DD-PBE0 on HSE06 geometries predicts that interstitial Mo in monoclinic HfO2 in P21/c (charge +1, spin 1/2, about C1 symmetry) has a net spin on all the Hf atoms of 0.03 electrons, a net spin on all the Mo atoms of 0.78 electrons and a net spin on all the O atoms of 0.19 electrons.